Simulation summary

* Ca2TaPt3Ge4 in C222, no. 21: optB88-vdW near-Fermi-level density of states (DOS, window half-width ≈ 0.4 eV) 0.419 states/eV per atom
* Pt7Al in Fm-3m, no. 225, neutral aluminum monovacancy (V_Al), 32-atom supercell: PBEsol+SOC near-Fermi-level density of states (DOS, window half-width ≈ 0.4 eV) 0.980 states/eV per atom